First-principles data

Al3PAs2 (space group P3m1, trigonal), +1.5% biaxial strain in the (0001) plane, other dimensions held / HSE06@PBE / calculated E_gap: 2.12 eV
MnGeS2 (space group C2/m, monoclinic), -1.5% biaxial strain in the (001) plane, other dimensions held / HSE / calculated E_gap: 1.27 eV
PbHgS2 (space group R3m), at 3 GPa / r2SCAN+D3(BJ) / calculated E_gap: 0.48 eV
FeSi2 (space group P6/mmm, hexagonal) / GGA-PBE (remark: doubtful) / calculated E_gap: 0.00 eV; vs expt.: FeSi2 (Cmce): band gap 0.87 eV (direct, optical absorption)